DFT results

Formula & Space group & System & Functional & Remark & Theoretical band gap [eV] & measured \\
\hline
BaVBiO6 & P312 & - & GW (G₀W₀@r2SCAN) & - & 2.24 & - \\
B2 Hf1 Ti1 & Amm2 & - & r2SCAN meta-GGA & - & 0.00 & - \\
HfSSe & P3m1 & at 0.5 GPa & GLLB-SC & - & 1.01 & - \\
Al1 Bi1 La1 O6 Ru1 & R3 & P = 3 GPa & r2SCAN meta-GGA & - & 0.00 & - \\
Ca1 Mg2 S3 & C2/m & - & HSE06 hybrid DFT & - & 3.83 & - \\
Lu1 O6 Sr2 W1 & C2/m & strained +6.75% in shear between [100] and [010] & r2SCAN meta-GGA & - & 0.00 & - \\
Si7 Sn1 & P-4m2 & - & vdW-DF-C09 & - & 0.22 & - \\
Cd1 Mg2 S2 Se1 & Imm2 & - & r2SCAN meta-GGA & - & 2.53 & - \\
delafossite YCuO2 & R-3m & - & DD-r2SCANH & - & 4.48 & YCuO2 (phase not stated): optical gap 3.5 eV \\
S2 Se1 Zn3 & I-4m2 & -1.5% (100) biaxial strain, out-of-plane dimension fixed & r2SCAN0 & - & 4.05 & - \\
Ga1 N3 Sc1 Y1 & P3m1 & - & DFT-LDA & - & 0.65 & - \\
As1 In3 S3 & Cm & ε_[001] = +4.5%, uniaxial & DFT (PBEsol) & doubtful: the gap is so narrow that the bands may be crossed or inverted & 0.03 & - \\